Computed values

GFN1-xTB (tight binding) run on ordered Si0.5Ge0.5 (Imm2), neutral missing germanium atom (v(Ge)), 32-atom supercell at +1.2% (110) epitaxial strain finished: theoretical energy gap between occupied and unoccupied states = 0.000 eV
LDA run on AlGaInAs3 (P1), neutral missing aluminum atom (v(Al)) (site 2 of 2), calculated in a cell of 24 atoms finished: theoretical energy gap between occupied and unoccupied states = 0.000 eV
PBE+D3(BJ) run on ordered Ga0.4Al0.6Sb (R3m), neutral missing antimony atom (v(Sb)) (site 1 of 5), calculated in a cell of 30 atoms finished: theoretical energy gap between occupied and unoccupied states = 0.000 eV
SCAN run on ordered SnS1.5Se0.5 (Ima2), neutral tin self-interstitial (Sn(i)), calculated in a cell of 24 atoms finished: theoretical energy gap between occupied and unoccupied states = 0.000 eV